r2SCAN+rVV10 predicts that NaBeAs (#194) has a formation enthalpy of -0.5 eV per atom.